We ran ωB97X-D3(BJ) on the reaction of ZnH(C₂H₅) with H₂ to form ZnH₂ and C₂H₆ in the gas phase and found that its Zn-C distance (reacting bond in the first reactant) is 1.95 Å, its Zn-C Mayer bond order (reacting bond in the first reactant) is 0.98, its Hirshfeld charge on the Zn in the first reactant is 0.41 e, its H-H distance (reacting bond in the second reactant) is 0.76 Å and its H-H Mayer bond order (reacting bond in the second reactant) is 1.00.